crystal; case; method; remark; binding energy Eb of the carbon 1s level with respect to the vacuum level of the surface without adsorbates (calibrated to one measured line) [eV]
(101) surface of α-cristobalite SiO2 with a single-silanol density of 4.9 nm⁻²; "C atom (in C2H6GaO3; bonded to 3 H and Ga) of the adsorbed product of the step O-GaMe2* + O3 → O-GaMe(CH2-OOOH)* (earlier: GaMe3 binds at O-H and loses Me as CH4), adsorption density 0.61 nm⁻²"; HSE06 ΔSCF on r2SCAN+rVV10 geometries; "its lab check passed, but had no case like this; the product may have lower forms"; 289.47